Simulation summary

At the HSE06 ΔSCF on r2SCAN geometries level, the Sn–Zr complex (Sn_Hf–Zr_Hf) in monoclinic hafnium oxide (charge -2, atom: Zr with 7 O at 1.98 to 2.28 Å, part of the defect) (remark: such values missed their lab check, which had only other elements) shows a Zr 3d core-level shift with respect to Zr_Hf in the 0 charge state of -0.90 eV.
At the PBEsol ΔSCF on r2SCAN geometries level, the F–Zr complex (F_O–Zr_La) in A-type lanthanum oxide (charge +2, on the O site with 6 La at 2.73 Å, atom: Zr with 5 O at 2.04 to 2.17 Å, part of the defect) (remark: such values missed their lab check, which had only other elements) shows a Zr 3d core-level shift with respect to Zr_La in the +1 charge state of 0.03 eV.
According to PBEsol ΔSCF on r2SCAN geometries, the Y–vacancy complex (Y_Zr–v_O) in monoclinic zirconia (charge -1, on the O site with 3 Zr at 2.05 to 2.16 Å, atom: Zr with 6 O at 2.05 to 2.31 Å, 2.0 Å from the defect) (remark: such values missed their lab check, which had only other elements) has a Zr 3d XPS chemical shift relative to the defect-free host of -1.11 eV.
According to PBEsol ΔSCF on HSE06 geometries, a Zr atom (bonded to 6 O at 2.07 to 2.28 Å; 2.2 Å from the defect's centre; 4.0 Å into the orthorhombic Hf0.5Zr0.5O2 from the interface) at an O vacancy (charge +1; spin moment 1 μB; 4.5 Å into the orthorhombic Hf0.5Zr0.5O2 from the interface) in a stack of o-Hf0.5Zr0.5O2(100) on a-SiO2 (remark: atoms' shifts narrowly missed their lab check; one small model of the interface; the alloy is an ordered stand-in; the mean of any spin-split line; includes a move of the unpaired electrons, which photoemission may not show) has a ΔEB(Zr 3d) relative to the same atom in the defect-free system of -0.48 eV.
According to HSE06 ΔSCF on r2SCAN geometries, the La–Sr complex (La_Zr–Sr_Hf) in ordered Hf0.5Zr0.5O2 (space group #7) (polar orthorhombic phase, Hf and Zr in alternate (001) planes, charge -1, atom: Zr with 8 O at 1.99 to 2.56 Å, 3.8 Å from the defect) (remark: such values missed their lab check, which had only other elements) has a Zr 3d XPS chemical shift relative to the defect-free host of -0.34 eV.
At the HSE06 ΔSCF on r2SCAN geometries level, the Zr–vacancy complex (Zr_Sc–v_O) in cubic scandium oxide (charge +1, on the Sc site with 6 O at 2.08 to 2.16 Å, atom: Zr with 5 O at 2.06 to 2.15 Å, part of the defect) (remark: such values missed their lab check, which had only other elements) shows a Zr 3d core-level shift with respect to Zr_Sc in the +1 charge state of -1.16 eV.
According to PBEsol ΔSCF on r2SCAN geometries, the vacancy–H complex (v_Si–H_i) in zircon-type ZrSiO4 (charge -3, atom: Zr with 8 O at 1.92 to 2.38 Å, 3.5 Å from the defect) (remark: such values missed their lab check, which had only other elements) has a Zr 3d XPS chemical shift relative to the defect-free host of -1.46 eV.
According to r2SCAN ΔSCF, a Zr atom (bonded to 6 O at 2.02 to 2.27 Å and 1 Cl at 2.57 Å; bonded to the added Cl; 3.5 Å into the monoclinic ZrO2(010) from the electrode's outer plane) at interstitial Cl (2.3 Å into the monoclinic ZrO2(010) from the electrode's outer plane) in a stack of TiN(001)/m-ZrO2(010)/TiN(001) (+5.5 O/nm²) (remark: atoms' shifts narrowly missed their lab check; one small model of the interface; without the defect, a final state screened by an electron from the metal, up to 1 eV under the poorly screened one; a final state screened by an electron from the metal, up to 1 eV under the poorly screened one) has a ΔEB(Zr 3d) relative to the same atom in the defect-free system of 0.03 eV.